Simulation summary

## TaWMoCo9 (No. 160), zirconium substitutional on tantalum (Zr_Ta), on 1 of 4 sublattice sites
PET-OMat-S (machine-learned potential) results
substitution energy: 0.23 eV

## Ta3B4 (No. 71), chlorine substitutional on boron (Cl_B) (9-fold site), on 1 of 20 sublattice sites
r²SCAN results
density of states within about 0.4 eV of the Fermi level: 0.270 states/eV per atom

## ZrMoSi (No. 62)
r²SCAN results
density of states within about 0.4 eV of the Fermi level: 0.434 states/eV per atom

## AgIn3P2Te2 (No. 115), germanium substitutional on indium (Ge_In) (next to 2 P and 2 Te), on 1 of 12 sublattice sites
r²SCAN results
substitution energy: 1.53 eV

## Ca3Mg2Ag (No. 12), neutral boron interstitial (B_i), periodic cell with 36 atoms
LDA results
density of states within about 0.4 eV of the Fermi level: 0.715 states/eV per atom

## ZrTiTa2Si8 (No. 25), hafnium substitutional on tantalum (Hf_Ta) (site 2 of 2), on 1 of 8 sublattice sites
HISS results
density of states within about 0.4 eV of the Fermi level: 0.299 states/eV per atom

## Zr2VN2 (C2/m), (110) surface, 4.1 Å film
LDA results
density of states within about 0.2 eV of the Fermi level: 0.673 states/eV per atom

## Sc4InGeC2 (P-6m2), (11-20) surface, 6.6 Å film
LDA results
work function: 2.96 eV

## Na3NbS2Se2 (No. 42), phosphorus substitutional on selenium (P_Se), on 1 of 8 sublattice sites
DD-RSH-CAM results
calculated widest gap near the Fermi level: 1.413 eV
calculated gap between filled and empty levels: 0.908 eV
net spin moment of the cell: 1 μB
largest spin moment on one atom: 0.405 μB

## GaAl3BAs5 (R3m), (11-20) surface, 5.8 Å film
PBEsol results
surface energy: 0.66 J/m²

## (100) ScFeSi surface (No. 129), 11.7 Å thick layer
PBEsol results
calculated band gap: 0.00 eV

## CoSeS (No. 156), two-dimensional crystal, number of layers: 2
HSE06 results
calculated band gap: 0.00 eV

## RbGeSbBr6 (No. 149)
PBEsol results
shear modulus (Hill average): 3.91 GPa
Young's modulus (Hill average): 10.51 GPa
elastic constant C11: 22.71 GPa
elastic constant C12: 14.08 GPa
elastic constant C13: 8.84 GPa

## (110) K2NaRhF6 surface (No. 225), 11.8 Å thick layer
HSE06 results
electron affinity: 2.56 eV

## Hf3RuPd2 (P4/mmm)
PBEsol results
elastic constant C33: 243.4 GPa
elastic constant C44: 56.31 GPa
Poisson's ratio (Hill average): 0.369
longitudinal speed of sound in a polycrystal: 4.264 km/s
transverse speed of sound in a polycrystal: 1.945 km/s
elastic Debye temperature: 252.3 K

## TiBiSe2 (No. 187), neutral titanium-on-bismuth antisite (Ti_Bi), periodic cell with 36 atoms
r²SCAN results
mean outward shift of the defect site's first shell of neighbours: -0.165 Å
largest shift of a host atom: 0.264 Å

## (11-20) SrRuOsO6 surface (No. 149), 7.9 Å thick layer
HSE06 results
remark: doubtful
net moment: 0.07 μB per atom

## Bi2Ge3O9 (P63/m), Cd substituting for Bi, 1 in 4
r²SCAN+rVV10 results
net spin moment of the cell: 1 μB
largest spin moment on one atom: 0.163 μB

## (001) Sc3MnC3 surface (No. 63), 11.7 Å thick layer
PBEsol results
work function: 3.65 eV

## Ba2LaPd4Sn3 (No. 21), cesium substitutional on barium (Cs_Ba), on 1 of 6 sublattice sites
r²SCAN results
substitution energy: 1.89 eV

## (100) Nb2MnSi2 surface (No. 127), 12.6 Å thick layer
MACE-MPA-0 (machine-learned potential) results
remark: not the ground state
surface energy: 2.11 J/m²

## Ag3O4, thin (010)-oriented layer, film thickness ~9 Å
PBEsol+D3(BJ) results
work function: 6.13 eV

## (100) HfAsP surface (No. 129), 3.6 Å thick layer
PBEsol results
calculated band gap: 0.22 eV

## (10-10) beta-Ge3N4 surface, 13.9 Å thick layer
TM results
electron affinity: 5.31 eV

## GaN (No. 136)
HSE06 results
calculated widest gap near the Fermi level: 3.186 eV
calculated gap between filled and empty levels: 3.186 eV
lab value: GaN (P63mc): band gap = 3.5 eV (bulk)

## ScBiTe3 (R3m)
r²SCAN results
hole mass (harmonic mean over directions): 0.516 m_e

## (100) Mg2SSe surface (No. 59), 5.6 Å thick layer
PET-OMAD-S (machine-learned potential) results
surface energy: 1.00 J/m²

## Nb4Te7S (No. 156)
vdW-DF3-opt2 results
remark: doubtful: it includes the strain energy of another functional's geometry
energy of formation: -0.50 eV per atom

## epsilon-InSe (P-6m2), Cu substituting for Se (site 1 of 2), 1 in 16
LDA results
remark: doubtful
net spin moment of the cell: 0.005 μB
largest spin moment on one atom: 0.000 μB

## BaCa2LaAg4 (No. 166)
r²SCAN results
density of states within about 0.4 eV of the Fermi level: 0.684 states/eV per atom

## Cs2PtHgBr6 (No. 139), neutral bromine vacancy (V_Br) (next to 1 Hg), 30-atom cell, μi = μi(pure element)
r²SCAN results
defect formation energy: 1.98 eV

## Mn5B2Ge (No. 69)
PBEsol+DMFT results
largest lasting moment of a d shell in the paramagnet: 1.278 μB
largest instantaneous moment of a d shell: 2.240 μB